Computed values

HSEsol predicts that MnNi2 in I41/amd, tetragonal has a magnetic moment per atom of 1.68 μB/atom.
optB86b-vdW gives an ultrathin sheet of Na2PtI6 in R-3, rhombohedral (2 ML) an ionization potential of 6.38 eV.
DFT (LDA) predicts that the (010) surface plane of LaCO in C2/m, monoclinic (7.9 Å thick film) (remark: doubtful: it includes the strain energy of another functional's geometry) has a surface energy of 0.95 J m⁻².
DFT-r2SCAN predicts that CaMnFeSi2 in I-4m2, tetragonal has a density of electronic states g(E) within roughly 0.2 eV on either side of the Fermi level of 0.397 states/eV per atom, a spin polarization ratio near the Fermi energy of -12.51 % and a maximum local spin moment of 2.713 Bohr magnetons.
DFT-HSE06 predicts that the (11-20) surface plane of delafossite ScAgO2 in R-3m, rhombohedral (6.4 Å thick film) has an average nearest-neighbor distance ⟨dNN⟩ of 2.007 Å, a height difference between the highest and lowest nuclei in the film of 4.809 Å and a minimum interatomic distance of 1.968 Å.
HSEsol predicts that the (001) surface plane of Au6Ag5In in Immm, orthorhombic (6.1 Å thick film) (remark: doubtful) has a workfunction of 4.72 eV.
DFT-r2SCAN gives NiZnAs in P4/nmm a cell length a of 3.943 Å, a unit-cell parameter c of 5.527 Å, a calculated density of 7.690 g cm⁻³, an average nearest-neighbor distance ⟨dNN⟩ of 2.451 Å and a minimum interatomic distance of 2.438 Å.
vdW-DF-cx predicts that W substituting for Cr (site 1 of 2) in Cr3C2 in Cmcm (1 in 18) has a density of electronic states g(E) within roughly 0.4 eV on either side of the Fermi level of 0.771 states/eV per atom.
PBEsol+D3(BJ) gives Zn4Sn4PNAs6 in P1, triclinic (remark: doubtful: it includes the strain energy of another functional's geometry) a mixing energy relative to Zn2Sn2PAs3 and Zn2Sn2NAs3 in the C2 structure of 13.79 meV atom⁻¹.
DFT-PBEsol gives a (001) film of MgPd2As (about 8 Å thick (on the ordered crystal's own axes), with Cd for the outermost Mg) a workfunction of 4.73 eV.
r2SCAN+SOC predicts that a neutral Bi-on-Pt antisite defect (BiPt) (11-fold site) in Pt5SiBi in P4/mmm, tetragonal (relative to the pure elements, supercell of 28 atoms) (remark: doubtful: it includes the strain energy of another functional's geometry) has an E_f of 2.41 eV.
DFT-PBEsol predicts that NbRu3Ge2 in P4/mmm, tetragonal has a calculated Eg of 0.00 eV.
r2SCAN+SOC predicts that the (10-10) surface of Ti3Ir2Zn3 in P-62m (6.0 Å film) (remark: doubtful: it includes the strain energy of another functional's geometry) has a surface energy of 2.36 J m⁻².
SCAN predicts that the (110) surface plane of lithia in Fm-3m, cubic (8.1 Å thick film) has an ionization potential of 5.16 eV.
DFT-HSE06 gives a (11-20) film of BaPdAgZn (about 9 Å thick, with Au for the outermost Ag) a density of electronic states g(E) within roughly 0.2 eV on either side of the Fermi level of 0.320 states/eV per atom.
DFT-HSE06 predicts that a neutral P interstitial in Al8P5Sb3 in Amm2 (32-atom cell) (remark: doubtful) has a calculated largest Eg near the Fermi energy of 0.936 eV.
DFT-PBEsol gives a neutral S vacancy (next to 1 Hf and 2 Zr) in a sheet of HfZrS4 (24-atom cell) (remark: doubtful: the moment doesn't fit the electron count, so bands are partly filled on this k-mesh) a net spin magnetization integrated over the cell of 1.708 Bohr magnetons and a maximum local spin moment of 0.219 Bohr magnetons.
DFT-HSE06 gives In replacing Sn (InSn) in Zr5SnSb2 in C2/c, monoclinic (1/4 substitution) a ΔE_sub of 0.37 eV.
DFT-PBEsol gives Pb replacing Bi (PbBi) in La5Cu2Bi in I4/mcm, tetragonal (1/4 substitution) a ΔE_sub of 0.65 eV.
r2SCAN+rVV10 gives Ba2La2NiTe2O12 in R-3, rhombohedral a maximum local spin moment of 1.692 Bohr magnetons.
TASK predicts that the (110) surface of SrGeN2 in I-42d (8.0 Å film) has an electron affinity (EA) of 0.77 eV.
MACE-MPA-0 (machine-learned potential) predicts that the (10-11) surface plane of Ta2Nb5Co6 in R-3m, rhombohedral (4.2 Å thick film) has a surface energy of 2.69 J m⁻².
rMS-RPBEl gives a neutral Mg vacancy (VMg) (site 2 of 2) in Mg3La4 in Cmmm, orthorhombic (supercell of 28 atoms) a density of electronic states g(E) within roughly 0.4 eV on either side of the Fermi level of 1.415 states/eV per atom.
WC predicts that the (0001) surface plane of iridium in P63/mmc, hexagonal (4.4 Å thick film) has a density of electronic states g(E) within roughly 0.2 eV on either side of the Fermi level of 1.527 states/eV per atom.